Computed values

Formula; Symmetry; Case; Method; Remark; Magnetic moment [μB/atom]; measured
paramontroseite VO₂; -; -1.2% (010) biaxial strain; optB86b-vdW+SOC; -; 0.33; -
CdLa2VO6; R-3; -; MS-PBEl; -; 0.10; -
intermetallic Fe₃Al₂Pb; P-6m2; -; BEEF-vdW; -; 0.91; -
LiFeCl₄ (lithium iron chloride); I-4; -; DFT-PBEsol; -; 0.83; -
intermetallic Ni₅Au; P4/mmm; -; rVV10+SOC; -; 0.46; -
intermetallic Ni₂CoGa; F-43m; -; DFT-HSE06; -; 0.76; -
intermetallic ScMoFe₄; F-43m; -; DFT-r2SCAN; doubtful; 1.39; -
FePO; P21/c; -; DFT (LDA); -; 0.33; -
Fe₂Ga₂S₅ (iron gallium sulfide); P-3m1; under uniaxial strain of -1.2% in the [11-20] direction; DFT-HSE06; not the ground state; 0.89; -
CuSiO₃; Pmma; under uniaxial strain of -1.5% in the [010] direction; HSE06+D3(BJ); not the ground state; 0.20; -
CrCuTe4; P2/m; +3% biaxial strain in the (100) plane, other dimensions held; r²SCAN+rVV10; -; 0.49; -
Heusler FeCo2In; Fm-3m; -; r²SCAN+rVV10; -; 1.38; -
intermetallic Sc₃CoPd₂; P4/mmm; -; BLYP; -; 0.09; -
VFeO₃ (vanadium iron oxide); R3; -; DFT-HSE06; -; 0.40; VFeO3 (phase not stated): saturation moment per atom 0.03 μB (4.2 K, at 11 kG, weak net moment, vibrating coil magnetometer)
D019 WCo₃; P6₃/mmc; under uniaxial strain of -1% in the [0001] direction; DFT-r2SCAN; -; 0.39; -
intermetallic ScCo₂Pb; Fm-3m; -; DFT (LDA); -; 0.26; -
ZnMnP (zinc manganese phosphide); P4/nmm; -; PBEsol+SOC; -; 0.62; -
LaNiO4; P-1; +2% uniaxial strain along [001]; HISS; -; 0.17; -
intermetallic Hf₃Co₆AlIn₂; Immm; -; DFT-PBEsol; -; 0.25; -
RbOsF₆ (rubidium osmium fluoride); R-3; -; AM05; -; 0.38; -
CaCoS₂O₈; C2/m; -; LAK; -; 0.25; -
ordered MnCd₀.₅Hg₀.₅S₁.₅Se₀.₅; Pm; keeping the Zn₂CdHgS₃Se lattice; DFT-HSE06; -; 1.25; -
TiVMo₂O₆ (titanium vanadium molybdenum oxide); R3; -; SOGGA; doubtful: the run may have ended in a false, metastable or unconverged electronic or spin state; 0.13; -
FeRh2In; R-3m; -1% biaxial strain in the (0001) plane; mBEEF; not the ground state; 0.00; -
YCo₂Si₂ (yttrium cobalt silicide); I4/mmm; keeping the YAu₂Si₂ lattice; MS2; -; 0.37; -
intermetallic CrPdNi₄; F-43m; keeping the WPdNi₄ lattice; DFT-PBEsol; -; 0.27; -
ErRh₂PtB (erbium rhodium platinum boride); P4/mmm; -; DFT-PBEsol; -; 0.58; -
intermetallic Cu₂Co₂PtNi; P4/mmm; -0.5% (001) biaxial strain; DFT-r2SCAN; -; 0.74; -
Mn₃SnN antiperovskite; -; -; DFT-r2SCAN; -; 2.09; saturation moment per atom 0.396 μB (perovskite, ferromagnetic, per Mn atom)
ZrVBr₆ (zirconium vanadium bromide); P-31m; at a pressure of 4.5 GPa; r²SCAN+D3(BJ)-ATM; -; 0.00; -
Ba₃Mn₂S₆ (barium manganese sulfide); I4/mmm; -; optB88-vdW; -; 0.74; -
intermetallic Li₃CeBi₂; P-3m1; -; DFT-r2SCAN; -; 0.17; -